crystal & space group & case & functional & result \\
\hline
Ti$_2$CoPt$_2$Si$_4$ & P$\bar{3}$m1 & - & r²SCAN+rVV10 & density of states within about 0.2 eV of the Fermi level 0.564 states/eV per atom \\
rock-salt LuBi & - & -1.5% uniaxial deformation along [001], cell otherwise fixed & WC & density of states within about 0.2 eV of the Fermi level 0.152 states/eV per atom; mean Fermi velocity 7.713 10⁵ m/s; energy relative to the unstrained cell 3.426 meV/atom; uniaxial stress, positive in tension -2.501 GPa \\